DFT results

compound; case; theory; remark; surface energy per unit area (mean of both faces) [J m-2]; energy with respect to the bulk monoclinic (P21/c) phase [meV per cation]; abs(E_vac(top face) − E_vac(bottom face)) [eV]
unsupported (010) nanosheet comprising 5 cationic layers of orthorhombic Pca21-Hf0.5Zr0.5O2; polar axis c, Hf and Zr in alternate planes, bare; r2SCAN on r2SCAN+rVV10 geometries; "not checked against measurements; it may have no barrier to the lower form; only metastable"; 1.98; 710.2; 0.17